- GeNi3PtSi3 [R3, no. 146], As incorporated on the Ge sublattice, substitution level 1/4: PBEsol substitution energy 0.5 eV
- C3Cu2S3 [P-1, no. 2], Ga incorporated on the C sublattice (site 1 of 3), substitution level 1/12: HSE06 (remark: doubtful: it includes the strain energy of another functional's geometry) substitution energy 1.6 eV
- O5SiSr3 [I4/mcm, no. 140], K incorporated on the Sr sublattice (8-fold site), substitution level 1/12: PBEsol substitution energy 4.0 eV
- AlAu4Ga3La2 [C222, no. 21], Pd incorporated on the Au sublattice (site 2 of 3), substitution level 1/12: vdW-DF-cx (remark: doubtful: it includes the strain energy of another functional's geometry) substitution energy -0.3 eV
- Zn2PN3 [Cmc21], Se substituting for P, 1 in 6: r²SCAN+rVV10 substitution energy 6.2 eV
- monoclinic Ga2Se3, Ir incorporated on the Ga sublattice (site 1 of 2), substitution level 1/12: PET-OMat-S (machine-learned potential) substitution energy 3.0 eV
- RbKCa2Sb2 [P4mm], Ba substituting for Rb, 1 in 4: HSE06 (remark: doubtful: it includes the strain energy of another functional's geometry) substitution energy 0.2 eV
- anti-CdI2-type CTa2, La incorporated on the Ta sublattice, substitution level 1/18: r²SCAN+D3(BJ)-ATM substitution energy 4.7 eV